r²SCAN predicts that Lu₃YSb₂Se₂ in Cm (on the lattice of YLu3Sb2Te2) has a calculated band gap of 0.00 eV.

r²SCAN predicts that HfCo₂Si₂ in I4/mmm (-0.75% biaxial strain in the (100) plane) has a density of states within about 0.2 eV of the Fermi energy of 0.434 states/eV per atom, a strain energy E_s of 1.807 meV/atom and an average in-plane stress (tensile positive) of -2.951 GPa.

HSE12s+SOC gives ZnAu₅Ca in I-4m2 (on the lattice of SrAu5Zn) a calculated band gap of 0.00 eV.

r²SCAN-L gives KAlF2Cl2 in P4/mmm a heat of formation of -2.72 eV/atom.

r²SCAN gives RbBrF₂ in R-3m a unit-cell edge length a of 4.617 Å, a unit-cell edge length c of 17.56 Å, a calculated density of 3.124 g/cm3, a mean distance to the closest neighbouring atom of 2.190 Å, a shortest Rb–neighbor distance in the first coordination shell of 2.830 Å and a maximum distance from Rb to its first-shell neighbors of 2.830 Å.

LDA gives Ag₄ScY in C2/m (+0.5% biaxial strain in the (010) plane) a density of states within about 0.2 eV of the Fermi energy of 0.402 states/eV per atom, a strain energy E_s of 0.338 meV/atom and an average in-plane stress (tensile positive) of 0.606 GPa.

MACE-MPA-0 (machine-learned potential) gives Hf₃MgAs₄ in Pm-3m a lowest ω_opt(Γ) (< 0 if imaginary) of 31.57 cm^-1.

rVV10 predicts that TlTeH in P-1 (+0.8% biaxial strain in the (100) plane) has a maximum distance from H to its first-shell neighbors of 0.753 Å.

r²SCAN gives wurtzite-stannite CdCu₂SiS₄ (+0.75% uniaxial strain along [010]) a calculated band gap of 1.44 eV. As measured, unstrained CdCu2SiS4 (wurtz-stannite, Pmn21) has a band gap of 2.45 eV (300 K, indirect).

TASK gives Co₂NbTaSi₂ in P-4m2 (remark: doubtful) a directional harmonic mean hole mass ⟨1/m_h*⟩⁻¹ of 0.599 m0.

r²SCAN gives SiO₂ in Cc a static k value of 3.8. In experiments on SiO2 (phase not stated), the static permittivity is 3.9.

LDA gives CaCdHf2O6 in Imm2 a directional harmonic mean hole mass ⟨1/m_h*⟩⁻¹ of 1.698 m0.